{"compound": "non-crystalline HfO2 carrying 6.7 OH per nm² of surface", "system": "C atom (bonded to 3 H and C) of intact adsorbed SiMe3(OEt), areal coverage of 0.84 per square nanometer", "method": "HSE06 ΔSCF on r²SCAN+rVV10 geometries", "remark": "its lab check passed, but had no case like this; one small patch, and a learned potential made the glass", "core-level C 1s binding energy (from the vacuum level of the adsorbate-free surface, calibrated to one measured line) [eV]": 289.78}
{"compound": "O-precovered Ru(0001) (0.25 ML, hcp sites, 2×2)", "system": "C atom (bonded to 3 H and N; C-N 1.42 Å; one of 2 alike) of intact adsorbed ZrCp(NMe2)3, areal coverage of 0.99 per square nanometer", "method": "r²SCAN ΔSCF on r²SCAN+rVV10 geometries", "remark": "its lab check passed, but had no case like this", "core-level C 1s binding energy (from the Fermi level, calibrated to one measured line) [eV]": 285.04}